the gas-phase conversion of BBr3 to BBr2SiCl3 via silylation by Si2Cl6 with release of SiBrCl3 was studied in PBE0-D3(BJ)//ωB97X-D3(BJ) (remark: not checked against measurements), where its enthalpic barrier at 298 K from infinitely separated reactants along the singlet reaction path equals 217.7 kJ mol⁻¹. IrCl3 + N2O → IrOCl3 + N2 (O transfer, gas phase) was studied in ωB97M-V//ωB97X-D3(BJ) (remark: this method missed its lab check on activation energies; strong spin-orbit coupling is left out; a far lower saddle may exist), where its transition-state enthalpy relative to the separated reactants at 298 K for the triplet pathway equals 49.5 kJ mol⁻¹. Within ωB97M-V//ωB97X-D3(BJ), the gas-phase protolysis Pt(acac)2 + (CH3)3CNH2 → Pt((CH3)3CNH)(acac) + Hacac (Hacac: acetylacetone (enol), acac: acetylacetonate) (remark: this method missed its lab check on activation energies; the saddle lies below the separated products) is found to have an enthalpic barrier at 298 K from infinitely separated reactants along the singlet reaction path of 80.5 kJ mol⁻¹. Within PW6B95-D3(BJ)//ωB97X-D3(BJ), the gas-phase addition pathway from RuOF4 + H2S to Ru(OH)(SH)F4 (remark: not checked against measurements; spin-contaminated; a far lower saddle may exist) is found to have an enthalpic barrier at 298 K from infinitely separated reactants along the singlet reaction path of 116.8 kJ mol⁻¹. Within PBE0-D3(BJ)//ωB97X-D3(BJ), the protolysis reaction Al(CH3)2Cl(g) + CH3CH(CH3)OH(g) → Al(CH3CH(CH3)O)(CH3)Cl(g) + CH4(g) (remark: the same calculation in ωB97M-V missed its lab check on activation energies) is found to have an enthalpic barrier at 298 K from infinitely separated reactants along the singlet reaction path of -35.0 kJ mol⁻¹. Within PBE0-D3(BJ)//ωB97X-D3(BJ), the gas-phase protolysis Al(CH3CH(CH3)O)(CH3O)(CH3) + CH3OH → Al(CH3CH(CH3)O)(CH3O)2 + CH4 (remark: the same calculation in ωB97M-V missed its lab check on activation energies) is found to have an enthalpic barrier at 298 K from infinitely separated reactants along the singlet reaction path of -20.0 kJ mol⁻¹. the gas-phase protolysis Pt(CH3)2CpF + HF → Pt(CH3)CpF2 + CH4 was studied in r2SCAN-D4//ωB97X-D3(BJ) (remark: the same calculation in ωB97M-V missed its lab check on activation energies; part of the path wasn't followed, so the barrier may be higher), where its enthalpic barrier at 298 K from infinitely separated reactants along the singlet reaction path equals 119.9 kJ mol⁻¹. the gas-phase ligand exchange TiF4 + BBr3 → TiBrF3 + BBr2F was studied in CCSD(T)//ωB97X-D3(BJ) (remark: not checked against measurements; its basis overbinds saddles with such heavy atoms, so the barrier is probably too low), where its enthalpic barrier at 298 K from infinitely separated reactants along the singlet reaction path equals 12.9 kJ mol⁻¹.